Calculations on a surface Ge atom (bonded to 3 Ge, and to O of the adsorbate; 0.6 Å below the adsorbate-free surface's top heavy atom) beside the adsorbed product of the step AlMe2(OiPr) → AlMe(OiPr)* + Me* on bare Ge(100) p(2×2) surface with tilted dimers (coverage 0.78 per nm²) with r²SCAN ΔSCF on r²SCAN+rVV10 geometries (remark: its lab check passed, but had no case like this; a 3p hole stands in for the 3d one; the product may have lower forms) yield a core-level Ge 3d5/2 binding energy (from the vacuum level of the adsorbate-free surface, calibrated to one measured line) of 34.33 eV, a core-level Ge 3d5/2 binding-energy shift (relative to the substrate's own line) of 0.53 eV, an initial-state part of the Ge 3d5/2 shift (relative to the substrate's own line) of 0.39 eV and a final-state (screening) part of the Ge 3d5/2 shift (relative to the substrate's own line) of 0.14 eV.